Simulation summary

Q: What does HSE give for CsBi5Fe6O17 (space group C2)?
A: The calculated minimum direct energy gap is 3.40 eV.

Q: What does r2SCAN+rVV10 give for NiHfSe4 (space group P2)?
A: The calculated minimum direct energy gap is 0.32 eV.